Computed values

compound  symmetry  functional  result  experiment
monoclinic O$_9$Re$_2$Sn  C2/c, no. 15  r²SCAN  D$_{calc}$ 5.54 g cm⁻³; E$_{hull}$ (compound itself excluded from the hull) 33 meV atom⁻¹; atomisation energy per atom 5.32 eV atom⁻¹  -
tetragonal Ge$_2$W  I4/mmm, no. 139  r²SCAN  D$_{calc}$ 12.10 g cm⁻³; E$_{hull}$ (compound itself excluded from the hull) 127 meV atom⁻¹; atomisation energy per atom 5.12 eV atom⁻¹; DOS(E$_F$) 0.19 per eV per atom  density 12.1 g/cm³ (MoSi2 type, X-ray density, Ge-rich limit of homogeneity range, X-ray powder diffraction)
hexagonal Be$_3$Ni$_2$Y  P6/mmm, no. 191  r²SCAN+rVV10  D$_{calc}$ 5.33 g cm⁻³; E$_{hull}$ (compound itself excluded from the hull) 33 meV atom⁻¹; atomisation energy per atom 4.63 eV atom⁻¹; DOS(E$_F$) 0.42 per eV per atom  -
orthorhombic AuRa$_3$  Immm, no. 71  r²SCAN  D$_{calc}$ 6.06 g cm⁻³; atomisation energy per atom 2.35 eV atom⁻¹; DOS(E$_F$) 0.745 per eV per atom  -